Simulation summary

[HSE06 hybrid DFT] CdZrF6 (Fm-3m), (001) surface, 8.4 Å film: calculated E_gap = 7.74 eV
[PET-OMat-S (machine-learned potential)] Mo2AsP2 (Cm): G_H = 80.42 GPa, E_VRH = 196.2 GPa, highest Gamma-point phonon wavenumber of the calculated cell = 430.5 cm-1, ΔH_mix relative to Mo2P3 (C2/m) and Mo2As3 (C2/m) = 7.580 meV/atom, Poisson's ratio (Voigt–Reuss–Hill average) = 0.220, polycrystalline longitudinal sound velocity = 5.765 km s⁻¹